Within HSE06, interstitial B in α-quartz SiO2 (P3221) (in its lowest form at each charge) (remark: not checked against measurements) is found to have a relaxation volume (charge +1, Fermi level at the valence band top) of 22.0 Å³, a relaxation volume (charge +1, Fermi level at the conduction band bottom) of 38.8 Å³, a slope of the formation energy with tensile biaxial strain in the (001) plane (charge +1, Fermi level at the valence band top) of -56 meV/%, a slope of the formation energy with tensile strain under uniaxial stress along [100] (charge +1, Fermi level at the valence band top, minimum over orientations) of -136 meV/% and a slope of the formation energy with tensile strain under uniaxial stress along [100] (charge +1, Fermi level at the valence band top, maximum over orientations) of 30 meV/%.
The F_O-Al_Hf complex in monoclinic ordered Hf₀.₅Zr₀.₅O₂ (Pc, #7) (polar orthorhombic phase, Hf and Zr in alternate (001) planes, charge 0, on the O site with 2 Hf at 2.04 to 2.13 Å and 1 Zr at 2.17 Å, atom: F with 1 Al at 1.99 Å, 1 Hf at 2.39 Å, 1 Zr at 2.44 Å and 1 O at 2.54 Å, part of the defect) was studied in r²SCAN ΔSCF (remark: such values missed their lab check, which had only other elements), where its core-level F 1s binding-energy shift (relative to F on O's site at charge +1) equals -0.81 eV, its initial-state part of the F 1s shift (relative to F on O's site at charge +1) equals -0.82 eV and its final-state (screening) part of the F 1s shift (relative to F on O's site at charge +1) equals 0.01 eV.
The Feᵢ defect in monoclinic HfO₂ (P2₁/c, #14) (charge +1, spin 3/2, about Ci symmetry, nucleus: O with 1 Fe at 2.01 Å and 3 Hf at 2.09 to 2.18 Å, 2.01 Å from the atom with the most spin, mean of 2 alike) was studied in r²SCAN on HSE06 geometries, where its net spin on the atom (in its Voronoi cell) equals 0.052 electrons.
Within LAK on r²SCAN geometries, an O atom (bonded to 1 In and 3 Ga; 2.95 Å from the defect) at interstitial H (charge -1; as H on metal; nearest metals Ga at 1.6 Å, In at 2.1 Å, Zn at 2.6 Å, Zn at 3.2 Å and Zn at 3.3 Å) in InGaZnO₄ (amorphous, quench rate = 3 K/ps) (remark: such values missed their lab check; a learned potential made the glass; usually not the lowest form at this charge; includes a lasting rearrangement of the glass) is found to have a quadrupole coupling C_Q of ¹⁷O of -3.31 MHz.
Within r²SCAN on r²SCAN+rVV10 geometries, an O atom (in OH; bonded to H, and to 3 Ru of the surface) of the adsorbed product of the step H2O → OH* + H* (H2O dissociates at a bond to H) on Ru(0001) (clean surface) (areal coverage of 0.99 per square nanometer) (remark: the product may have lower forms) is found to have a Bader charge of O (ground state) of -1.20 e, a Bader charge of O (with the core hole, counting its charge) of -0.84 e and an adsorbate's gain of Bader electrons with the core hole (which overstates the charge transfer) of 0.50.
H₃PO₄-assisted hydrolysis of the Si–N bond in the silicon nitride cluster model SiF₃-NH₂ in aqueous solution (3 extra explicit H2O, [etchant] = 1 M, associative pathway) was studied in ωB97M-V/SMD//B3LYP-D4 (remark: this method missed its lab check; no saddle was found, so a constrained structure stands in for it), where its Gibbs energy of the first transition state relative to the separated reactants (Si-O forms, 25 °C) equals 35.4 kJ/mol.
Within r2SCAN, an O atom (bonded to 1 In and 3 Zn; to 3 Zn without the defect; 3.71 Å from the defect) at interstitial H (charge -1; as a hydroxyl; nearest metals Zn at 2.4 Å, In at 2.5 Å, Zn at 2.6 Å, In at 2.6 Å and Zn at 2.8 Å) in amorphous indium-zinc oxide (1:3 In:Zn) (remark: such values missed their lab check; a learned potential made the glass; metals trap two of the electrons, and in HSE06 such forms are almost never as stable as charge +1; includes a lasting rearrangement of the glass) is found to have a quadrupole coupling C_Q of ¹⁷O of 1.47 MHz and a field-gradient asymmetry η of 0.77.
Within r2SCAN, an H atom (neighbours Zn at 1.62 Å (which has 3 O), In at 2.06 Å (4 O); nearest O at 2.48 and 2.49 Å) at interstitial H (charge -1; as H on metal; nearest metals Zn at 1.6 Å, In at 2.1 Å, Zn at 2.5 Å, Ga at 2.5 Å and Zn at 3.2 Å) in amorphous multicomponent oxide with In, Ga and Zn cations in a mole ratio of 2:1:2 (remark: such values missed their lab check, which had only other elements; a learned potential made the glass; usually not the lowest form at this charge; includes a lasting rearrangement of the glass) is found to have a quadrupole coupling C_Q of ²H of 0.061 MHz and a field-gradient asymmetry η of 0.29.